Simulation summary

We ran r2SCAN on Rh3V13 (space group Amm2) and found that its bare conduction-electron plasma energy Ep is 4.10 eV, its smallest eigenvalue of the unscreened plasma frequency tensor is 3.98 eV, its position of the lowest plasmon resonance is 10.38 eV, its −ε1/ε2 at 633 nm is 0.18, its total solar absorptance of an opaque surface is 33 % and its visible light transmission (VLT) through a 10 nm film is 16 %.
When Sn3SrZn (space group I4mm) is calculated with r2SCAN, the intraband plasma frequency is 6.12 eV, the Fermi velocity vF (rms) is 10.7 ×10⁵ m/s, the ρλ is 15.1 ×10⁻¹⁶ Ω m², the lowest free-carrier plasma energy is 2.36 eV, the maximum plasma frequency is 7.30 eV and the product of resistivity and electron mean free path along the most favourable axis is 10.8 ×10⁻¹⁶ Ω m².
When CoGeNa2O4 (space group Pc) is calculated with r2SCAN+U, the second-order elastic constant C46 is 1.4 GPa.
We ran r2SCAN on NiPdS2 (space group P-4m2) and found that its ε1 at 633 nm is 13 and its imaginary part of the relative permittivity at 633 nm is 18.